Calculated properties

* (101) surface of α-cristobalite SiO2 with a single-silanol density of 4.9 nm⁻², C atom (bonded to 3 H and Al; one of 5 alike) of intact adsorbed Al2Me6, adsorbed at an areal density of 0.61/nm²: PBEsol ΔSCF on r²SCAN+rVV10 geometries (remark: its lab check passed, but had no case like this; partly dissociated, with a bond stretched by over 18%) core-level C 1s binding energy (from the vacuum level of the adsorbate-free surface, calibrated to one measured line) 288.77 eV
* bare Mo(110), C atom (in CH3; bonded to 3 H, and to 3 Mo of the surface) of the adsorbed product of the step InMe3 → InMe2* + Me*, coverage 0.89 per nm²: PBEsol ΔSCF on r²SCAN+rVV10 geometries (remark: its lab check passed, but had no case like this; the product may have lower forms) core-level C 1s binding energy (from the Fermi level, calibrated to one measured line) 284.31 eV